InSe (indium(II) selenide) (space group R-3m); r2SCAN+rVV10; shear modulus μ: 15 GPa; elastic modulus (E): 38 GPa
Ca<sub>2</sub>CrO<sub>4</sub> (space group Pna2<sub>1</sub>); r2SCAN+U; shear modulus μ: 48 GPa; elastic modulus (E): 124 GPa
Ba3Al2Ge3 (space group Cmcm); DFT-PBEsol; shear modulus μ: 25 GPa; elastic modulus (E): 59 GPa
Sc<sub>2</sub>SiS (space group R-3m); DFT-r2SCAN; shear modulus μ: 48 GPa; elastic modulus (E): 122 GPa
Cu<sub>3</sub>VO<sub>6</sub> (space group Cmc2<sub>1</sub>); r2SCAN+U; shear modulus μ: 33 GPa; elastic modulus (E): 83 GPa
MnRu<sub>6</sub>Al<sub>5</sub> (space group Cmmm); DFT-r2SCAN; shear modulus μ: 124 GPa; elastic modulus (E): 313 GPa
Sc2Mg3Tl3 (space group P4/mmm); DFT-r2SCAN; shear modulus μ: 17 GPa; elastic modulus (E): 45 GPa
Tl<sub>2</sub>PdBr<sub>4</sub> (space group P4/mmm); r2SCAN+rVV10; shear modulus μ: 9 GPa; elastic modulus (E): 23 GPa
VFeSb (space group F-43m); DFT-r2SCAN; shear modulus μ: 44 GPa; elastic modulus (E): 108 GPa
Ca<sub>3</sub>Ga<sub>3</sub>N<sub>5</sub> (space group P-1); r2SCAN+rVV10; shear modulus μ: 53 GPa; elastic modulus (E): 137 GPa
Sr<sub>3</sub>Au<sub>4</sub>Al<sub>4</sub> (space group I-43m); DFT-r2SCAN; shear modulus μ: 17 GPa; elastic modulus (E): 47 GPa
LiTbS<sub>2</sub> (space group R-3m); DFT-r2SCAN; shear modulus μ: 31 GPa; elastic modulus (E): 76 GPa